First-principles data

When the aqueous cleavage of the Zr-O bond of Zr(OH)3-OSi(OH)3 (a cluster model of a silicate of Zr) by water (3 further explicit waters, in pure water, hydrolysis) is calculated with ωB97M-V/SMD//B3LYP-D4 (remark: this method missed its lab check; includes the metal's uptake of water; the metal may hold too few waters; forms with a further bridge, which can be much lower, were left out), the Gibbs energy of the reactant complex relative to the separated reactants (25 °C) is -38.5 kJ/mol, the Gibbs energy of the transition state relative to the separated reactants (Zr-O breaks, 25 °C) is 16.1 kJ/mol and the Gibbs energy of the product complex relative to the separated reactants (25 °C) is -14.3 kJ/mol. We ran PBEsol on rescaled r2SCAN geometries on a free-standing 0.76 nm thick (110) film of Cu (Fm-3m) (6 atomic layers, with 5.5 O atoms/nm² adsorbed in an ordered layer on the top face) (remark: this method missed its lab check on elements' work functions) and found that its work function (mean of the top and bottom faces) is 5.04 eV.